{"formula": "rutile TiO2", "sg": "P42/mnm", "case": "Cu on Ti's site, charge -1, spin 1, about D2h symmetry, nucleus: Ti with 6 O at 1.92 to 2.04 Å, 3.52 Å from the atom with the most spin, mean of 4 alike", "xc": "r2SCAN on HSE06 geometries", "remark": "not checked against measurements", "⁴⁷Ti QCC [MHz]": -15.0}